Computed values

Zn_Al near the a-Al₂O₃/a-InGaZn₄O₇ interface (4-coordinated site (all O) in amorphous Al₂O₃, 0.9 Å away from interface 1) was studied in DFT-r2SCAN (remark: one site in one model; shallow levels aren't counted), where its lowest-formation-energy charge state with the Fermi level at the valence band edge of amorphous InGaZn₄O₇ equals 0.00 e and its stable charge state with the Fermi level at the conduction band minimum of a-InGaZn₄O₇ equals -1 e.
N on O's site near the interface of amorphous HfO2 on amorphous InGaZn4O7 (6.7 Å into the amorphous InGaZn4O7 from interface 1) was studied in DFT-r2SCAN (remark: one site in one model; shallow levels aren't counted; includes a wider rearrangement of the stack), where its lowest-formation-energy charge state with the Fermi level at the valence band edge of amorphous InGaZn₄O₇ equals 3 e and its stable charge state with the Fermi level at the conduction band minimum of a-InGaZn₄O₇ equals -1 e.